Simulation summary

formula, case, functional, remark, result
a shorted capacitor of polar (Pca21) Hf0.5Zr0.5O2 (111) between Rh(111) electrodes, "6 cation planes thick, ordered alloy, fcc Rh strained to fit the film, abrupt single-domain model, polarization counted from cubic fluorite, with 1/2 H added for each outermost cation at its top interface, at the top electrode", r2SCAN+rVV10, this method missed its lab check; includes any change in the interface's bonding, change in the electron barrier on polarization switching (pointing away from the electrode minus toward it) 0.00 eV; effective screening length 0.000 Å
polar Pca2_1 Hf0.5Zr0.5O2(001) slab between the Ti faces of two TiN(111) electrodes shorted together, "8 cation planes thick, ordered alloy, rock-salt TiN strained to fit the film, abrupt single-domain model, polarization counted from cubic fluorite, with La in place of all the outermost cations and 1/2 O removed for each outermost cation at its top interface, at the top electrode", LDA on r2SCAN+rVV10 geometries, the same calculation in r2SCAN+rVV10 missed its lab check; sensitive to spin; includes any change in the interface's bonding, change in the electron barrier on polarization switching (pointing away from the electrode minus toward it) 0.74 eV
shorted metal-ferroelectric-metal structure of Pca2_1 Hf0.5Zr0.5O2(001) with Mo(110) as top and bottom electrodes, "8 cation planes thick, ordered alloy, at +2% biaxial strain, bcc Mo strained to fit the film, abrupt single-domain model, polarization counted from cubic fluorite", r2SCAN+rVV10, this method missed its lab check; includes any change in the interface's bonding, change in the electron barrier on polarization switching (pointing away from the electrode minus toward it) -0.14 eV; effective screening length -0.012 Å
shorted metal-ferroelectric-metal structure of Pca2_1 Hf0.5Zr0.5O2(001) with W(110) as top and bottom electrodes, "8 cation planes thick, ordered alloy, bcc W strained to fit the film, abrupt single-domain model, polarization counted from cubic fluorite, with 1/2 O removed and 1/2 N added for each outermost cation at its top interface, at the bottom electrode", PBEsol on r2SCAN+rVV10 geometries, the same calculation in r2SCAN+rVV10 missed its lab check; includes any change in the interface's bonding, change in the electron barrier on polarization switching (pointing away from the electrode minus toward it) -0.52 eV